DFT results

formula & space group & case & functional & remark & result & experimental value \\
\hline
LiAgGa2S4 & I-42m & Ge substituting for Ga, 1 in 8 & HSE06 & doubtful & total spin moment per cell 0.500 Bohr magnetons; max. atomic spin moment m_s 0.108 Bohr magnetons & - \\
perovskite CuSeO3 & Pnma & Te substituting for Se, 25% Te & HSE06 & doubtful & calculated largest energy gap near the Fermi level 2.902 eV & undoped CuSeO3 (phase not stated): band gap 3.9 eV \\